r2SCAN+rVV10 run on Tm₂GeI₂ (R-3m, No. 166) finished: mean Bader charge (Tm) = 1.72 e, mean Bader charge (Ge) = -2.05 e, mean Bader charge (I) = -0.69 e
r2SCAN meta-GGA run on Sc₃FeAu₂ intermetallic (P4/mmm, No. 123) finished: mean Bader charge (Sc) = 1.54 e, mean Bader charge (Fe) = -1.39 e, mean Bader charge (Au) = -1.61 e
r2SCAN+U run on barium ytterbium cobalt oxide (BaYbCo₄O₇) (Cc, No. 9) finished: mean Bader charge (Ba) = 1.59 e, mean Bader charge (Yb) = 2.15 e, mean Bader charge (Co) = 1.36 e, mean Bader charge (O) = -1.31 e
r2SCAN+U+rVV10 run on NiAs₂F₁₂ (P-1, No. 2) finished: mean Bader charge (Ni) = 1.57 e, mean Bader charge (As) = 3.26 e, mean Bader charge (F) = -0.67 e
r2SCAN meta-GGA run on Tc₂Ce₂Si₂C (C2/m, No. 12) finished: mean Bader charge (Ce) = 1.52 e, mean Bader charge (Tc) = -0.32 e, mean Bader charge (Si) = -0.54 e, mean Bader charge (C) = -1.34 e
r2SCAN meta-GGA run on Pd4Au3 (Immm) finished: mean Bader charge (Pd) = 0.07 e, mean Bader charge (Au) = -0.09 e
r2SCAN+rVV10 run on CsKTl2Cl4 (P2/m) finished: mean Bader charge (Cs) = 0.84 e, mean Bader charge (K) = 0.86 e, mean Bader charge (Tl) = 0.73 e, mean Bader charge (Cl) = -0.79 e
r2SCAN meta-GGA run on Sc4PdAu3 (Pmmm) finished: mean Bader charge (Sc) = 1.65 e, mean Bader charge (Pd) = -1.54 e, mean Bader charge (Au) = -1.68 e
r2SCAN meta-GGA run on Ta₄FeAl intermetallic (P4/mcc, No. 124) finished: mean Bader charge (Ta) = 0.47 e, mean Bader charge (Fe) = -1.32 e
r2SCAN meta-GGA run on Mg₆AuIn intermetallic (P-6m2, No. 187) finished: mean Bader charge (Mg) = 1.32 e, mean Bader charge (Au) = -4.20 e, mean Bader charge (In) = -3.71 e
r2SCAN meta-GGA run on Nb4MoRh5 (Pmmm) finished: mean Bader charge (Nb) = 1.06 e, mean Bader charge (Mo) = 0.58 e, mean Bader charge (Rh) = -0.96 e
r2SCAN+rVV10 run on sodium actinium scandium telluride (Na₃AcSc₂Te₆) (C2/m, No. 12) finished: mean Bader charge (Na) = 0.85 e, mean Bader charge (Sc) = 1.73 e, mean Bader charge (Ac) = 1.89 e, mean Bader charge (Te) = -1.32 e
r2SCAN+rVV10 run on BNH2F2 (Cmc21) finished: mean Bader charge (B) = 2.41 e, mean Bader charge (N) = -1.65 e, mean Bader charge (H) = 0.47 e, mean Bader charge (F) = -0.86 e
r2SCAN meta-GGA run on Ti₅Zn intermetallic (Cmmm, No. 65) finished: mean Bader charge (Ti) = 0.40 e, mean Bader charge (Zn) = -1.61 e
r2SCAN meta-GGA run on AlInNi₂Co₂Mn₂ (P-4m2, No. 115) finished: mean Bader charge (Mn) = 0.53 e, mean Bader charge (Co) = -0.67 e, mean Bader charge (Ni) = -0.88 e, mean Bader charge (In) = 0.25 e, mean Bader charge (Al) = 1.79 e
r2SCAN meta-GGA run on KTeO2Br (P21/m) finished: mean Bader charge (K) = 0.86 e, mean Bader charge (Te) = 2.30 e, mean Bader charge (Br) = -0.73 e, mean Bader charge (O) = -1.22 e